Calculated properties

crystal; space group; system; functional; Bader charge of Sn (at the transition state) [e]; magnetic moment of Sn (at the transition state) [μB]; relaxation volume (at the transition state) [Å³]; shortest Sn-B distance (at the transition state) [Å]; shortest Sn-Ta distance (at the transition state) [Å]
tantalum diboride; P6/mmm, No. 191; migration of the Sn interstitial; DFT (r2SCAN); 0.43; 0; 34.1; 2.31; 2.57